With PBEsol, we obtain for Mn_6 on clean RuO₂(110) (adsorbed without reacting with the surface) (remark: the same calculation in r2SCAN+rVV10 missed its lab check; a larger cell may hold a lower, longer shape; rests on an intact structure that is metastable against reacting with the surface; the slab's magnetism may be an artefact) an E(heaped or upright) − E(flat-lying) of 0.63 eV.

With r2SCAN+rVV10, we obtain for a freestanding (-111)-oriented monoclinic HfO₂ (P21/c) thin film with a thickness of 6 cation layers (with 2 H2O taken up on each face, doped with 1 Ti for Hf per 44 Å² cell, dopants in the middle layers) (remark: not checked against measurements) an ECN_av(Ti) of 5.6, an average length of the bonds formed by titanium of 2.002 Å, an average net Bader charge per Ti atom of 2.34 e and a change in bond vectors far from the dopant atoms (mean) of 0.01 Å.

With r2SCAN, we obtain for ZrB2 [P6/mmm] (AlB2-type structure, in tension along [10-10], other stresses relaxed) an E_strain at tensile strain ε = 1% of 1.7 meV/atom, an E_strain at tensile strain ε = 2.5% of 10.2 meV/atom, an E_strain at tensile strain ε = 5% of 38.4 meV/atom, an E_strain at tensile strain ε = 7.5% of 79.0 meV/atom, an E_strain at tensile strain ε = 8.8% of 101.9 meV/atom and an E_strain at tensile strain ε = 10% of 125.7 meV/atom.

Calculations on Arᵢ in RhAl [Pm-3m] (most favorable site, Ar coordination: 2 Al + 4 Rh, reference state: Ar(g)) with PBEsol on rescaled r2SCAN geometries (remark: not checked against measurements; the small cell strains the interstitial, raising its energy) yield a solution energy E_sol excluding zero-point energy of 12.59 eV and an impurity solution energy after r2SCAN zero-point correction of 12.65 eV.

With r2SCAN, we obtain for a nearest-neighbor Cᵢ–Cᵢ pair in diamond (C) (defect charge 0, C1 point symmetry) (remark: the defect has a further local mode, which wasn't calculated) a d_min(C–C) at the defect of 1.284 Å, a C–C interatomic distance ranked 4th shortest at the defect of 1.377 Å and a total spin moment m_spin of 0 μB.

With ωB97M-V//ωB97X-D3(BJ), we obtain for the gas-phase dissociative ionization e⁻ + HfCl3(NMe2) → HfCl3 + NMe2⁺ (rearranged) + 2 e⁻ (remark: not checked against measurements) a thermochemical threshold at 0 K of 9.96 eV.

Calculations on a nearest-neighbor Zr_Al–Ca_Al pair in wurtzite AlN (charge +1, spin 1/2, about C1 symmetry, nucleus: Ca with 5 N at 2.16 to 2.76 Å, part of the defect, 2.19 Å from the atom with the most spin) with r2SCAN on HSE06 geometries yield a spin density integrated over the atom's Voronoi cell of 0.046 electrons.

With r2SCAN+rVV10 on rescaled rev-vdW-DF2 geometries, we obtain for adsorbed Cl on the (111) surface of ferromagnetic Ni (2.1 Cl atoms per nm², energetically preferred site) (remark: the same calculation in rev-vdW-DF2 missed its lab check on pure metals) a reaction energy of HCl(g) → Cl* + ½ H₂(g), negative if exothermic of -1.59 eV.

With transition-state theory on RPBE//r2SCAN+rVV10, we obtain for the etch step CHF3(g) → CHF2 (on 1 O) + F (on 1 Ga), with the surface's O-Ga parted (CHF3 breaking its C-F bond) on bare amorphous InGaZnO4 (1.16 nm² cell) (remark: not checked against measurements; a lower path may exist; one patch of a glass that a learned potential made) a base-10 logarithm of the forward rate per unoccupied site in s⁻¹, from the gas at 1 Torr, 25 °C of -29.7, a base-10 logarithm of the forward rate per unoccupied site in s⁻¹, from the gas at 1 Torr, 250 °C of -15.9 and a base-10 logarithm of the forward rate per unoccupied site in s⁻¹, from the gas at 1 Torr, 600 °C of -8.3.

With transition-state theory on rev-vdW-DF2 with r2SCAN+rVV10's prefactor, we obtain for an adsorbed Zn monomer on TiN(111) with a full NH overlayer that continues the N sublattice (remark: the same calculation in r2SCAN+rVV10 missed its lab check on barriers; an idealized termination; only a scale, as the barrier is under 3 kT) a surface-diffusion hop rate per path, lowest-barrier direction, 25 °C of 4.8e+11 s⁻¹, a surface-diffusion hop rate per path, lowest-barrier direction, 100 °C of 5.1e+11 s⁻¹, a surface-diffusion hop rate per path, lowest-barrier direction, 250 °C of 5.5e+11 s⁻¹ and a surface-diffusion hop rate per path, lowest-barrier direction, 400 °C of 5.7e+11 s⁻¹.

With rev-vdW-DF2//r2SCAN+rVV10, we obtain for the removal of one surface atom as NF3(g) on initially clean (100) surface of cubic TaN after 7.8 N per nm² were each replaced by 3 F (0.77 nm² surface cell) (remark: not checked against measurements; a rebuilt layer, which a real surface needn't reach; an upper bound; r2SCAN+rVV10's magnetism here may be an artefact; the slab may be too thin; the starting surface has a lower form) an E_rem, lowest value among the sites found, any ligands sourced from the surface of 14.99 eV.

With r2SCAN+rVV10 on r2SCAN geometries, we obtain for one impact of a neutral 25 eV Ar atom on Si(100)-(2×1), with one H on each dimer atom (incident along the normal, on a line that passes 0.35 Å from H 1.4 Å above the top and 0.28 Å from Si at the top, slab at 0 K) (remark: not checked against measurements; not converged with the k-mesh; one trajectory, not a mean) a net energy change of the relaxed slab plus any departed species at rest, relative to the pristine slab and the free projectile of 7.88 eV.

With r2SCAN with semicore states, we obtain for an O atom (bonded to 1 Ga and 2 Zn at 1.81 to 1.98 Å) in amorphous Ga-Zn mixed oxide with a molar Ga-to-Zn ratio of 1:2 (defect-free quenched configuration #3) (remark: such values missed their lab check; a learned potential made the glass; the sign means little, as η is near 1) a nuclear quadrupole coupling constant C_Q of ¹⁷O of 4.81 MHz.

With HSE06-D3(BJ) on r2SCAN+rVV10 geometries, we obtain for a WSi₂N₄ homobilayer, layers parallel, sliding from AbBcBbA BcCaCcB into AbBcBbA CaAbAaC stacking (at 4 GPa vertical pressure, sites listed from the bottom up, capitals for anions) (remark: not checked against measurements) a change in the electrostatic potential offset (upper vacuum plateau minus lower) of -478.2 mV and a half the magnitude of the change in 2D out-of-plane polarization on switching of 2.117 pC/m.

With r2SCAN+rVV10, we obtain for the reaction OH* + H2O2 → OOH* + H2O (surface group's replacement) on hydroxylated wurtzite ZnO(0001), OH_br density = 5.6 nm⁻² (br = bridging) (1.08 nm² surface cell) (remark: the polar slab has an unscreened field; the product isn't quite the equation's) a Zn-O bond length of the newly formed bond in the product of 2.18 Å.

With ωB97X-D3(BJ), we obtain for gaseous YCl2(NMe2)⁺ (doublet, cation of: dichloro(dimethylamido)yttrium) a stockholder (Hirshfeld) charge on Y of 1.03 e, a Hirshfeld charge per Cl atom of -0.21 e, a Hirshfeld charge on the NMe2 ligand of 0.40 e, a Hirshfeld spin on Y of 0.04, a Hirshfeld Nα − Nβ for each Cl atom of 0.00 and a Hirshfeld spin population on the dimethylamido ligand of 0.95.